Q: What does PET-OMat-S (machine-learned potential) give for alpha-SnS [Pnma] (+2% uniaxial strain along [001])?
A: The energy difference ΔE with respect to the unstrained lattice is 0.194 meV/atom and the σ (uniaxial, tension positive) is 0.150 GPa.

Q: What does rVV10 give for Cu₂CrS₄ [P4̄2m] (biaxial ε∥ = +1%, (001) plane)?
A: The energy difference ΔE with respect to the unstrained lattice is 1.473 meV/atom and the mean in-plane stress σ∥ (positive = tensile) is 1.133 GPa.

Q: What does MACE-MPA-0 (machine-learned potential) give for 1T-palladium diselenide (+2% [0001] uniaxial strain, lateral dimensions fixed)?
A: The energy difference ΔE with respect to the unstrained lattice is 1.052 meV/atom and the σ (uniaxial, tension positive) is 0.728 GPa.

Q: What does LDA give for Bi3AsSe6 [R3m] (+2% biaxial strain in the (0001) plane)?
A: The energy difference ΔE with respect to the unstrained lattice is 6.108 meV/atom and the mean in-plane stress σ∥ (positive = tensile) is 1.861 GPa.

Task: estimate the rigid-ion Morse (force field) result for MgZnO₂ [P4̄m2] ((001)-plane biaxial strain: +2%, cell clamped out of plane).
Answer: energy difference ΔE with respect to the unstrained lattice 7.851 meV/atom and mean in-plane stress σ∥ (positive = tensile) 5.050 GPa

Q: What does r²SCAN give for LiCdInSe₃ [Cm] (biaxial ε∥ = -1.2%, (001) plane)?
A: The energy difference ΔE with respect to the unstrained lattice is 1.338 meV/atom and the mean in-plane stress σ∥ (positive = tensile) is -0.665 GPa.

Task: estimate the MACE-MPA-0 (machine-learned potential) result for CsK₄CuO₂Se [P4/mmm] (+1.5% axial strain in the [001] direction).
Answer: energy difference ΔE with respect to the unstrained lattice 0.987 meV/atom and σ (uniaxial, tension positive) 0.684 GPa

Q: What does PET-MAD-S 1.6 (machine-learned potential) give for BiTeF [P6₃mc] (biaxial ε∥ = +2%, (0001) plane)?
A: The energy difference ΔE with respect to the unstrained lattice is 5.843 meV/atom and the mean in-plane stress σ∥ (positive = tensile) is 1.619 GPa.

Task: estimate the r²SCAN result for Ga3NAs2 [I-4m2] (+1% biaxial strain in the (001) plane).
Answer: energy difference ΔE with respect to the unstrained lattice 1.811 meV/atom and mean in-plane stress σ∥ (positive = tensile) 1.554 GPa

Task: estimate the rev-vdW-DF2 result for rhombohedral tungsten disulphide (biaxial ε∥ = +3%, (0001) plane).
Answer: energy difference ΔE with respect to the unstrained lattice 27.07 meV/atom and mean in-plane stress σ∥ (positive = tensile) 7.839 GPa

Task: estimate the r²SCAN result for Ca₂HgF₆ [Immm] (biaxial ε∥ = +1.2%, (001) plane).
Answer: energy difference ΔE with respect to the unstrained lattice 1.631 meV/atom and mean in-plane stress σ∥ (positive = tensile) 1.565 GPa

Q: What does r²SCAN+rVV10 give for AlGaSb2O8 [P2] (+1% biaxial strain in the (001) plane, other dimensions held)?
A: The energy difference ΔE with respect to the unstrained lattice is 3.179 meV/atom and the mean in-plane stress σ∥ (positive = tensile) is 4.866 GPa.

Q: What does r²SCAN give for aluminium niobate (AlNbO₄) [Cmmm] (-1.5% axial strain in the [100] direction)?
A: The energy difference ΔE with respect to the unstrained lattice is 4.741 meV/atom and the σ (uniaxial, tension positive) is -9.494 GPa.

Q: What does LDA give for rock-salt BaO [Fm-3m] (-1.2% biaxial strain in the (001) plane)?
A: The energy difference ΔE with respect to the unstrained lattice is 3.576 meV/atom and the mean in-plane stress σ∥ (positive = tensile) is -2.262 GPa.

Task: estimate the r²SCAN result for LaTaO4 [Cmc21] (+1% uniaxial strain along [010]).
Answer: energy difference ΔE with respect to the unstrained lattice 0.507 meV/atom and σ (uniaxial, tension positive) 1.175 GPa

Task: estimate the PET-OMat-S (machine-learned potential) result for Fe2Co [P-3m1] (+1.5% biaxial strain in the (0001) plane).
Answer: energy difference ΔE with respect to the unstrained lattice 5.932 meV/atom and mean in-plane stress σ∥ (positive = tensile) 5.445 GPa

Q: What does MACE-MPA-0+D3(BJ) (machine-learned potential) give for Ba2CuAgCd2S5 [Cm] (+0.75% biaxial strain in the (001) plane)?
A: The energy difference ΔE with respect to the unstrained lattice is 0.676 meV/atom and the mean in-plane stress σ∥ (positive = tensile) is 0.611 GPa.

Q: What does r²SCAN+D3(BJ) give for Nb2AsP [Pc] (+3.6% shear strain between [100] and [010])?
A: The energy difference ΔE with respect to the unstrained lattice is 5.903 meV/atom and the shear stress component is 3.059 GPa.

Task: estimate the TM result for Ruddlesden-Popper barium orthostannate (biaxial ε∥ = -0.8%, (001) plane).
Answer: energy difference ΔE with respect to the unstrained lattice 1.631 meV/atom and mean in-plane stress σ∥ (positive = tensile) -1.698 GPa

Q: What does PET-OMAD-S (machine-learned potential) give for LiAgAl₂Se₄ [I4̄2m] (+3.6% shear deformation between [110] and [001])?
A: The energy difference ΔE with respect to the unstrained lattice is 1.772 meV/atom and the shear stress component is 0.690 GPa.

Task: estimate the Stillinger-Weber (force field) result for Zn₄SeS₂Te [Cm] (+2.4% axial strain in the [100] direction).
Answer: energy difference ΔE with respect to the unstrained lattice 3.681 meV/atom and σ (uniaxial, tension positive) 2.157 GPa

Task: estimate the r²SCAN+rVV10 result for Hf₂ZrTiO₈ [Cmm2] (biaxial ε∥ = +2.4%, (001) plane).
Answer: energy difference ΔE with respect to the unstrained lattice 15.88 meV/atom and mean in-plane stress σ∥ (positive = tensile) 8.526 GPa

Task: estimate the r²SCAN+D3(BJ)+SOC result for weberite-type La₃TaO₇ (+1% [100] uniaxial strain, lateral dimensions fixed).
Answer: energy difference ΔE with respect to the unstrained lattice 1.225 meV/atom and σ (uniaxial, tension positive) 2.624 GPa

Q: What does PET-MAD-S 1.6 (machine-learned potential) give for Fr₂LuAgBr₆ [Fm3̄m] (-1.5% axial strain in the [110] direction)?
A: The energy difference ΔE with respect to the unstrained lattice is 0.680 meV/atom and the σ (uniaxial, tension positive) is -0.415 GPa.

Q: What does MACE-MPA-0 (machine-learned potential) give for La2Rh4NiPdB2 [I4/mmm] (-3% uniaxial strain along [001])?
A: The energy difference ΔE with respect to the unstrained lattice is 7.947 meV/atom and the σ (uniaxial, tension positive) is -5.550 GPa.

Q: What does PET-OMat-S (machine-learned potential) give for KLiPdCl₆ [P312] ((112̄0)-plane biaxial strain: -2.4%, cell clamped out of plane)?
A: The energy difference ΔE with respect to the unstrained lattice is 3.441 meV/atom and the mean in-plane stress σ∥ (positive = tensile) is -0.898 GPa.

Task: estimate the rSCAN result for GaAl₃N₄ [P4̄m2] ((001)-plane biaxial strain: -3.6%, cell clamped out of plane).
Answer: energy difference ΔE with respect to the unstrained lattice 43.10 meV/atom and mean in-plane stress σ∥ (positive = tensile) -19.37 GPa

Q: What does r²SCAN+D4 give for AlBiO₃ [C2/m] (biaxial ε∥ = +2%, (001) plane)?
A: The energy difference ΔE with respect to the unstrained lattice is 5.113 meV/atom and the mean in-plane stress σ∥ (positive = tensile) is 3.442 GPa.

Task: estimate the r²SCAN result for brownmillerite Sr2In2O5 [Ima2] (+2.4% biaxial strain in the (100) plane, other dimensions held).
Answer: energy difference ΔE with respect to the unstrained lattice 13.18 meV/atom and mean in-plane stress σ∥ (positive = tensile) 5.320 GPa

Task: estimate the PET-OMat-S (machine-learned potential) result for Ba2BiTaO6 [R-3] (-2% biaxial strain in the (10-10) plane).
Answer: energy difference ΔE with respect to the unstrained lattice 6.828 meV/atom and mean in-plane stress σ∥ (positive = tensile) -3.728 GPa

Task: estimate the PET-OMat-S (machine-learned potential) result for Ir2PtNi [I-4m2] (+1.5% biaxial strain in the (001) plane, other dimensions held).
Answer: energy difference ΔE with respect to the unstrained lattice 11.07 meV/atom and mean in-plane stress σ∥ (positive = tensile) 8.376 GPa

Task: estimate the mBEEF result for K2Li2SeTe [P4mm] (+2.4% uniaxial strain along [110], other dimensions held).
Answer: energy difference ΔE with respect to the unstrained lattice 2.093 meV/atom and σ (uniaxial, tension positive) 1.188 GPa